| compound | case | functional | remark | log10 of the rate constant of the reaction from the adsorbed state in s⁻¹ (250 °C) |
|---|---|---|---|---|
| amorphous SiO2 with 4.1 OH per nm² | reaction O-[C4H12NSi]* + Ru(EtCp)(dmpd) → O-Ru(EtCp)* + [C4H12NSi]dmpd (Ru(EtCp)(dmpd) = (2,4-dimethylpentadienyl)(ethylcyclopentadienyl)ruthenium) at a full inhibitor layer of bis(dimethylamino)dimethylsilane (bound by SiMe2(NMe2)2 + H* → SiC4H12N* + C2H7N; 2.1 per nm²), 1.45 nm² cell, gas at 10 Pa | transition-state theory on ωB97M-V//r²SCAN+rVV10 | not checked against measurements; from a constrained structure, not a true saddle; one patch of a glass that a learned potential made; the slab has a lower form; with estimated vibrations | -24.0 |